DFT results

bare RuAl(110), ordered monolayer of the thiol C11H22S (R-SH → RS* + ½ H2, R = undec-10-enyl), 3.19 molecules per nm², 2 per cell / BEEF-vdW on rev-vdW-DF2 geometries (remark: not checked against measurements; r2SCAN+rVV10's magnetism here may be an artefact) / ΔE_rxn per molecule (vs uncoated surface + gas, negative if favourable): -2.35 eV / work function of the bare surface: 4.91 eV
α-cristobalite SiO2(101) with 4.9 × 10¹⁴ NH2 cm⁻², etch step (*O)3Si(NH2) + HCl(g) → (*O)2SiCl(NH2) + *OH (HCl breaking the Si-O back bond), 1.63 nm² surface cell / r²SCAN+rVV10 (remark: the surface is metastable, as it has a lower form) / dipole change Δμ per cell along the outward surface normal (adsorbed-product state minus starting surface): -0.39 e Å